Computed values

crystal; case; method; remark; result
low-density a-InGaZnO₄ model with ρ = 5.24 g·cm⁻³; In atom (bonded to 6 O at 2.11 to 2.44 Å), defect-free, quenched sample 4; HSE06 on r2SCAN geometries; "such values missed their lab check, which had only other elements; a learned potential made the glass"; QCC C_Q for In-115 223 MHz
amorphous In-Ga-O with In:Ga = 3:1; "In atom (bonded to 6 O; 3.76 Å from the defect) at an O vacancy (charge 0; the missing O was bonded to 3 In; nearest metals In at 1.7 Å, In at 2.0 Å, In at 2.1 Å, In at 3.7 Å and In at 3.7 Å)"; r²SCAN; "such values missed their lab check, which had only other elements; a learned potential made the glass; the structure isn't a minimum in HSE06; it may ionize in a larger cell"; "QCC C_Q for In-115 177 MHz; EFG asymmetry parameter η 0.58"
amorphous In-Ga-Zn-O (In:Ga:Zn = 3:1:2); In atom (bonded to 6 O at 2.13 to 2.40 Å), defect-free, quenched sample 7; HSE06 on r2SCAN geometries; "such values missed their lab check, which had only other elements; a learned potential made the glass"; QCC C_Q for In-115 218 MHz
In₂O₃ in the amorphous state; "In atom (bonded to 6 O; to 5 O without the defect; 2.61 Å from the defect) at interstitial H (charge +1; as a hydroxyl; nearest metals In at 2.6 Å, In at 2.8 Å, In at 2.9 Å, In at 3.2 Å and In at 3.3 Å)"; r²SCAN; "such values missed their lab check, which had only other elements; a learned potential made the glass; the sign means little, as η is near 1"; "QCC C_Q for In-115 224 MHz; EFG asymmetry parameter η 0.92"
amorphous In-Ga-Zn oxide (In:Ga:Zn = 10:1:1); "In atom (bonded to 5 O; 3.59 Å from the defect) at an O vacancy holding one H (charge +1; as H on metal; the missing O was bonded to 3 In; nearest metals In at 1.9 Å, In at 2.2 Å, In at 2.8 Å, In at 3.3 Å and In at 3.6 Å)"; HSE06 on r2SCAN geometries; "such values missed their lab check, which had only other elements; a learned potential made the glass"; QCC C_Q for In-115 168 MHz
amorphous In-Ga-Zn-O (In:Ga:Zn = 4:1:1); "In atom (bonded to 6 O; 2.44 Å from the defect) at interstitial H (charge +1; as a hydroxyl; nearest metals In at 2.4 Å, In at 2.8 Å, In at 2.8 Å, In at 2.9 Å and Ga at 3.0 Å)"; r²SCAN; "such values missed their lab check, which had only other elements; a learned potential made the glass"; "QCC C_Q for In-115 -219 MHz; EFG asymmetry parameter η 0.74"
amorphous In-Ga-Zn-O (In:Ga:Zn = 3:1:1); "In atom (bonded to 6 O; 2.60 Å from the defect) at interstitial H (charge +1; as a hydroxyl; nearest metals In at 2.6 Å, In at 2.6 Å, In at 3.0 Å, Ga at 3.2 Å and In at 3.8 Å)"; HSE06 on r2SCAN geometries; "such values missed their lab check, which had only other elements; a learned potential made the glass"; QCC C_Q for In-115 278 MHz
amorphous In-Ga-Zn-O (In:Ga:Zn = 4:2:3); "In atom (bonded to 5 O; 2.59 Å from the defect) at interstitial H (charge +1; as a hydroxyl; nearest metals Zn at 2.4 Å, In at 2.5 Å, Zn at 2.5 Å, In at 2.6 Å and In at 2.6 Å)"; r²SCAN; "such values missed their lab check, which had only other elements; a learned potential made the glass; the sign means little, as η is near 1"; "QCC C_Q for In-115 -197 MHz; EFG asymmetry parameter η 0.93"
amorphous In-Ga-Zn-O (In:Ga:Zn = 2:2:1); In atom (bonded to 6 O at 2.17 to 2.22 Å), defect-free, quenched sample 7; HSE06 on r2SCAN geometries; "such values missed their lab check, which had only other elements; a learned potential made the glass"; QCC C_Q for In-115 -59 MHz
amorphous In-Ga-Zn oxide (In:Ga:Zn = 1:1:2); "In atom (bonded to 5 O; 3.77 Å from the defect) at an O vacancy holding one H (charge -1; as H on metal; the missing O was bonded to 3 In and 1 Zn; nearest metals Zn at 1.9 Å, In at 2.2 Å, In at 2.6 Å, In at 3.1 Å and Zn at 3.7 Å)"; LAK on r2SCAN geometries; "such values missed their lab check, which had only other elements; a learned potential made the glass; metals trap two of the electrons, and in HSE06 such forms are almost never as stable as charge +1; includes a lasting rearrangement of the glass"; QCC C_Q for In-115 255 MHz
amorphous In-Ga-Zn-O (In:Ga:Zn = 2:1:2); "In atom (bonded to 5 O; 2.82 Å from the defect) at an O vacancy (charge +2; the missing O was bonded to 2 In and 1 Zn; nearest metals In at 2.3 Å, In at 2.4 Å, Zn at 2.8 Å, In at 2.8 Å and In at 3.1 Å)"; r²SCAN; "such values missed their lab check, which had only other elements; a learned potential made the glass"; "QCC C_Q for In-115 127 MHz; EFG asymmetry parameter η 0.25"
amorphous In-Ga-Zn-O (In:Ga:Zn = 2:1:1); "In atom (bonded to 6 O; 3.81 Å from the defect) at an O vacancy (charge 0; the missing O was bonded to 4 In; nearest metals In at 1.9 Å, In at 2.2 Å, In at 2.6 Å, In at 2.7 Å and Zn at 3.2 Å)"; LAK on r2SCAN geometries; "such values missed their lab check, which had only other elements; a learned potential made the glass"; QCC C_Q for In-115 242 MHz
amorphous In-Ga-O with In:Ga = 2:1; "In atom (bonded to 5 O; 2.88 Å from the defect) at interstitial H (charge +1; as a hydroxyl; nearest metals In at 2.6 Å, In at 2.6 Å, In at 2.9 Å, In at 3.2 Å and Ga at 3.4 Å)"; HSE06 on r2SCAN geometries; "such values missed their lab check, which had only other elements; a learned potential made the glass"; QCC C_Q for In-115 -435 MHz
amorphous In-Zn-O with In:Zn = 1:1; "In atom (bonded to 6 O; 2.50 Å from the defect) at interstitial H (charge +1; as a hydroxyl; nearest metals Zn at 2.4 Å, In at 2.5 Å, Zn at 2.6 Å, In at 2.6 Å and In at 2.7 Å)"; r²SCAN; "such values missed their lab check, which had only other elements; a learned potential made the glass"; "QCC C_Q for In-115 110 MHz; EFG asymmetry parameter η 0.77"
amorphous In-Zn-O with In:Zn = 5:1; In atom (bonded to 6 O at 2.12 to 2.31 Å), defect-free, quenched sample 2; r2SCAN with semicore states; "such values missed their lab check, which had only other elements; a learned potential made the glass"; QCC C_Q for In-115 -98 MHz
amorphous In-Zn oxide (In:Zn = 1:2); "In atom (bonded to 6 O; 3.81 Å from the defect) at an O vacancy holding one H (charge +1; as H on metal; the missing O was bonded to 4 In; nearest metals In at 1.9 Å, In at 2.2 Å, In at 2.5 Å, Zn at 2.9 Å and In at 2.9 Å)"; LAK on r2SCAN geometries; "such values missed their lab check, which had only other elements; a learned potential made the glass"; QCC C_Q for In-115 313 MHz
amorphous In-Ga-Zn-O (In:Ga:Zn = 2:3:1); "In atom (bonded to 5 O; 3.03 Å from the defect) at interstitial H (charge -1; as a hydroxyl; nearest metals Ga at 2.4 Å, In at 2.6 Å, Ga at 2.6 Å, In at 3.0 Å and Zn at 3.1 Å)"; HSE06 on r2SCAN geometries; "such values missed their lab check, which had only other elements; a learned potential made the glass; metals trap two of the electrons, and in HSE06 such forms are almost never as stable as charge +1"; QCC C_Q for In-115 201 MHz
amorphous In-Zn-O with In:Zn = 2:1; In atom (bonded to 6 O at 2.07 to 2.27 Å), defect-free, quenched sample 1; HSE06 on r2SCAN geometries; "such values missed their lab check, which had only other elements; a learned potential made the glass"; QCC C_Q for In-115 -127 MHz
amorphous In-Zn-O with In:Zn = 1:5; In atom (bonded to 5 O at 2.08 to 2.25 Å), defect-free, quenched sample 1; r²SCAN; "such values missed their lab check, which had only other elements; a learned potential made the glass"; "QCC C_Q for In-115 -165 MHz; EFG asymmetry parameter η 0.48"
amorphous In-Ga-Zn-O (In:Ga:Zn = 5:1:3); "In atom (bonded to 6 O; 3.76 Å from the defect) at interstitial H (charge -1; as H on metal; nearest metals Zn at 1.7 Å, Zn at 1.8 Å, Zn at 1.9 Å, In at 3.3 Å and In at 3.3 Å)"; LAK on r2SCAN geometries; "such values missed their lab check, which had only other elements; a learned potential made the glass; usually not the lowest form at this charge"; QCC C_Q for In-115 -167 MHz
amorphous In-Ga oxide (In:Ga = 1:1); "In atom (bonded to 5 O; 3.75 Å from the defect) at an O vacancy holding one H (charge +1; as H on metal; the missing O was bonded to 4 In; nearest metals In at 2.2 Å, In at 2.3 Å, In at 2.4 Å, In at 2.5 Å and In at 3.7 Å)"; r²SCAN; "such values missed their lab check, which had only other elements; a learned potential made the glass"; "QCC C_Q for In-115 -156 MHz; EFG asymmetry parameter η 0.61"
amorphous In-Zn-O with In:Zn = 1:3; "In atom (bonded to 5 O; to 6 O without the defect; 2.53 Å from the defect) at an O vacancy holding one H (charge +1; as H on metal; the missing O was bonded to 2 In and 2 Zn; nearest metals In at 2.1 Å, Zn at 2.2 Å, In at 2.5 Å, Zn at 2.7 Å and Zn at 2.7 Å)"; LAK on r2SCAN geometries; "such values missed their lab check, which had only other elements; a learned potential made the glass"; QCC C_Q for In-115 140 MHz